Simulation summary

orthorhombic zirconium trisulphide (ZrS₃) in Cmcm, +1.5% axial strain in the [001] direction by rev-vdW-DF2 => atomic volume 21.2 Å³/atom
rhombohedral AlCr₂LaO₆ in R3 by MACE-MPA-0+D3(BJ) (machine-learned potential) (remark: not the ground state) => atomic volume 11.0 Å³/atom
tetragonal Bi₃Hg₄K in P4/mmm, (001) plane strained biaxially by -1.5% by PBEsol => atomic volume 31.3 Å³/atom
trigonal MnCa₂I₆ in P3̄1m, under 1 GPa by rev-vdW-DF2 => atomic volume 35.7 Å³/atom